Within vdW-DF3-opt2, hcp gold (space group P63/mmc, No. 194) (remark: doubtful) is found to have an energy relative to fcc of 2.52 meV/atom.
dhcp palladium was studied in MS2 (remark: doubtful: it includes the strain energy of another functional's geometry), where its energy relative to fcc equals 16.22 meV/atom.